We ran optPBE-vdW on the (100) surface of Sc5Fe in C2/m (20.4 Å film) and found that its calculated energy gap is 0.00 eV.
When a (101̄0)-oriented surface of BaCaF₂ (barium calcium fluoride) in R3̄m (3.8 Å thick film) is calculated with HSE06, the calculated energy gap is 0.00 eV.